Calculations on TiIrNi2Ge2 (P4mm) with HSE yield a calculated E_gap of 0.00 eV. With HSE, we obtain for a (11-20) slab of InGa4Bi (approximately 7 Å thick) a calculated E_gap of 0.00 eV. Calculations on Ni2AuZn (P4/mmm) with HISS (remark: doubtful: the cell isn't fully relaxed) yield a calculated E_gap of 0.00 eV. With GGA-PBEsol, we obtain for the (010) surface of Be2Zn3SSe4 (Cm) (t_film = 5.7 Å) a calculated E_gap of 1.90 eV. With r²SCAN, we obtain for a (001) slab of ZrGe3 (approximately 10 Å thick, with Hf on the outermost Zr sites) a calculated E_gap of 0.00 eV. Calculations on the (110) surface of Ca3MgIn4 (P4/mmm) (t_film = 13.1 Å) with HSEsol yield a calculated E_gap of 0.00 eV. Calculations on Se2Te (C2) with HSE yield a calculated E_gap of 0.81 eV. Calculations on InSbTe3 (Pnma) with r²SCAN+rVV10+SOC yield a calculated E_gap of 0.50 eV. With v2-sregTM, we obtain for the (001) surface of CoSeS (P2_13) (t_film = 11.1 Å) a calculated E_gap of 0.00 eV. Calculations on the (101) surface of Sr2PdGa10 (I4/mmm) (t_film = 4.3 Å) with r²SCAN+rVV10 yield a calculated E_gap of 0.00 eV. Calculations on Ta2RuN3 (P-62m) with HSE yield a calculated E_gap of 0.00 eV. Calculations on the (110) surface of HfZr4Ag (P4/mmm) (6.6 Å film) with r²SCAN+rVV10 yield a calculated E_gap of 0.00 eV.